amorphous 1:3:2 indium-gallium-zinc oxide, Ga atom (bonded to 4 O; 3.47 Å from the defect) at an O vacancy (charge 0; the missing O was bonded to 3 Ga; nearest metals Ga at 1.4 Å, Ga at 1.7 Å, Ga at 2.1 Å, Ga at 3.5 Å and Ga at 3.5 Å); HSE06 on r2SCAN geometries (remark: such values missed their lab check; a learned potential made the glass); quadrupole coupling C_Q of ⁷¹Ga: -7.8 MHz
wurtzite Al0.75Sc0.25N with Y on 12.5% of the cation sites, stress-free, one quasi-random Al30Sc12Y6N48 cell, uniform polarization reversal through the layered hexagonal structure; LDA (remark: not checked against measurements); switching barrier: 75.7 meV per formula unit; energy of the reversed state relative to the start, with the dopants left in place: 8.9 meV per formula unit
As dangling bond bonded to three Ga in the HfO₂/GaAs(110) interfacial region, 0.9 Å into the GaAs from interface 1, the upper (110) face of GaAs against HfO2, Fermi level at the VBM of GaAs, against H2 molecules; HISS (remark: one site in one model; not checked against measurements); formation energy from the H-passivated site (charge -1): 0.33 eV
Ta(CH₃)₂Cl* → Ta(CH₃)Cl* + CH₃* on Si-terminated TaSi₂(101̄2); harmonic transition-state theory on r2SCAN+rVV10//rev-vdW-DF2 (remark: the same calculation in rev-vdW-DF2 missed its lab check on barriers; the surface itself rearranges); log10 of the forward rate constant in s⁻¹ (200 °C): 4.6; log10 of the forward rate constant in s⁻¹ (300 °C): 6.0; log10 of the forward rate constant in s⁻¹ (400 °C): 7.0
amorphous Si₃N₄ surface with 4.3 NH₂ nm⁻² and 4.3 NH nm⁻², inhibitor layer of butanoic acid (bound by nPrCOOH + NH2* → C4H7O2* + NH3), 1.16 nm² surface unit cell; r2SCAN+rVV10 (remark: this method missed its lab check on layers' densities and losses; one patch of a glass that a learned potential made; the slab has a lower form); saturation coverage (until sites run out or further molecules gain over 0.6 eV less than the first): 4.3 molecules per nm²
hydroxylated anatase TiO2(001), with 4.7 terminal OH per nm², surface O atom (bonded to H and Ti, and to Ti of the adsorbate; donating an H bond to O; 0.1 Å below the adsorbate-free surface's top heavy atom) beside the adsorbed product of the step O-H* + Ti(OiPr)4 → O-Ti(OiPr)3* + iPrOH, coverage 0.78 per nm²; r2SCAN+rVV10 (remark: the real surface's full reconstruction is left out; the product may have lower forms); bond length O-H: 0.98 Å; bond length O-Ti: 1.86 Å; bond length O-Ti (to the adsorbate): 2.19 Å; hydrogen-bond length from H to its acceptor (donated to O): 2.00 Å
polar orthorhombic ZrO₂ (space group 29) with cation-site Y at 6.25% and compensating O vacancies on 1.56% of the O sublattice, -3% biaxially strained (111) film, disorder represented by a single Zr₃₀Y₂O₆₃ SQS, concerted polarization flip along the tetragonal pathway; PBEsol (remark: the same calculation in r2SCAN+rVV10 missed its lab check; real films switch at far lower fields); intrinsic coercive field from the path's steepest slope (forward): 8.4 MV/cm; intrinsic coercive field from the path's steepest slope (backward): 6.8 MV/cm
the aqueous cleavage of the Si-O bond of Si(OSiH3)(CH3)2-OSiH3 (a cluster model of a low-k organosilicate) by water, 3 further explicit waters, in pure water, associative path; ωB97M-V/SMD//B3LYP-D4 (remark: this method missed its lab check); Gibbs energy barrier at 25 °C (largest rise from the reactants or any minimum reached first): 129.4 kJ/mol; log10 of the Eyring rate per bond in s⁻¹ (25 °C, in pure water): -9.9
amorphous 2:1:1 indium-gallium-zinc oxide, O atom (bonded to 1 Ga and 3 Zn; 3.52 Å from the defect) at an O vacancy holding two H (charge 0; as two H on metals; the missing O was bonded to 1 In, 1 Ga and 1 Zn; nearest metals Zn at 1.5 Å, Ga at 2.0 Å, In at 2.2 Å, Ga at 2.8 Å and Zn at 3.7 Å); HSE06 on r2SCAN geometries (remark: such values missed their lab check; a learned potential made the glass); quadrupole coupling C_Q of ¹⁷O: 3.73 MHz
H_i defect in amorphous In-Ga oxide, cation ratio In:Ga = 2:1, mean over O sites coordinated by 1 In and 2 Ga; r2SCAN (remark: a learned potential made the glass; not checked against measurements); energy relative to the average O site (charge +1): -0.07 eV
polar orthorhombic Hf₀.₇₅Zr₀.₂₅O₂ (space group 29) with cation-site Sc at 6.25% and compensating O vacancies on 1.56% of the O sublattice, 0 GPa, Hf₂₃Zr₇Sc₂O₆₃ quasirandom supercell, single configuration, single domain, 1-axis on the long axis, 3-axis on the polarization vector as defined from cubic fluorite; r2SCAN+rVV10 (remark: not checked against measurements); elastic constant C11: 390 GPa; elastic constant C22: 400 GPa; elastic constant C33: 399 GPa; elastic constant C23: 132 GPa; elastic constant C13: 118 GPa; elastic constant C12: 153 GPa
gaseous RhHF2; ωB97M(2)//PBE0-D3(BJ); energy of the broken-symmetry singlet relative to the triplet: 31.1 kJ/mol
HI adsorbed on Ru(0001) bearing a monolayer H overlayer in fcc hollows, molecular adsorption, coverage 0.99 nm⁻²; r2SCAN+rVV10; net Bader charge on the adsorbate: 0.00 e; work function change on adsorption: -0.20 eV
Al₂O₃ in non-crystalline form, one H2 molecule, most stable site in a single supercell, center 2.61 Å from the nearest unperturbed host atom, shortest guest–host distance d(H–O) = 2.32 Å; PBE0-D3(BJ) on r2SCAN+rVV10 geometries (remark: not checked against measurements; a learned potential made the glass); solution energy (from the free gas, negative if bound): -0.04 eV
wurtzite AlN with 8.33% La on the cation sublattice, (0001) film, -2% epitaxial strain, one Al₄₄La₄N₄₈ SQS supercell, single-domain state; LDA (remark: not checked against measurements); elastic constant C11: 352 GPa; elastic constant C12: 166 GPa; elastic constant C13: 120 GPa; elastic constant C33: 368 GPa; elastic constant C44: 83 GPa
HfCp2Me2 adsorbed on dried amorphous SiO2, with strained, exposed Si and 1.4 free OH per nm², molecular adsorption, coverage 0.69 nm⁻²; ωB97M-V//r2SCAN+rVV10 (remark: the same calculation in r2SCAN+rVV10 missed its lab check; one small patch, and a learned potential made the glass; the surface is metastable, as it has a lower form; at best metastable, as a reacted form is lower in r2SCAN+rVV10); adsorption energy (negative if bound): -1.34 eV
Ti(CH₃)Cl₃* + AlI₂* -> Ti(CH₃)Cl₂* + AlClI₂* on γ-TiAl(110) with Al termination; optB88-vdW//rev-vdW-DF2 (remark: the same calculation in rev-vdW-DF2 missed its lab check); activation barrier from the separately adsorbed reactants: 0.43 eV
bare, unpassivated (101̄0) AlN, F atom (bonded to Al of the surface; one of 2 alike) of reacted WF6 (split into F4W (on Al and N) and 2 × F (on Al)), surface concentration Γ = 1.08 nm⁻²; HSE06 ΔSCF on r2SCAN+rVV10 geometries (remark: its lab check passed, but had no case like this; other products may be lower); core-level F 1s binding energy (from the vacuum level of the adsorbate-free surface, calibrated to one measured line): 688.54 eV
gaseous YCl3, name: yttrium trichloride; ωB97M-V//ωB97X-D3(BJ); Y 5s share of the extra electron's orbital in the relaxed anion: 43 %; Y 4d share of the extra electron's orbital in the relaxed anion: 36 %; share of the extra electron's orbital in the relaxed anion that lies outside the free atoms' occupied shells: 19 %; root-mean-square radius of the extra electron's orbital in the relaxed anion: 2.1 Å
Ru atom dissolved interstitially in amorphous MgSiO₃, q = +3, average of the lowest-energy sites of the cells; r2SCAN (remark: this method missed its lab check; a learned potential made the glass); distance from Ru to its nearest atom: 1.99 Å
S/Mo(110) with 1.2 S atoms nm⁻² adsorbed on the originally clean surface, removal of one surface atom as Mo(g), surface unit cell of 0.84 nm²; r2SCAN+rVV10 (remark: not checked against measurements; an upper bound); removal energy (at the easiest site found, with any ligands taken from the surface): 7.37 eV
gas-phase dissociative electron attachment e⁻ + Mo(NtBu)2(NMe2)2 → Mo(NtBu)(NMe2)2⁻ + NtBu; r2SCAN-D4//ωB97X-D3(BJ) (remark: not checked against measurements); thermochemical threshold energy at 0 K: 4.35 eV
reaction dmap* + N2H4* → Hdmap* + NH2NH* on Cu(111), Hdmap: 1-dimethylamino-2-propanol, dmap: 1-dimethylamino-2-propoxide; optB88-vdW//rev-vdW-DF2 (remark: the same calculation in rev-vdW-DF2 missed its lab check); activation barrier from the separately adsorbed reactants: 0.69 eV
the gas-phase dissociative ionization e⁻ + Si(OMe)2(OEt) → Si(OMe)(OEt)⁺ + OCH3 + 2 e⁻; r2SCAN-D4//ωB97X-D3(BJ) (remark: not checked against measurements); thermochemical threshold energy at 0 K: 11.02 eV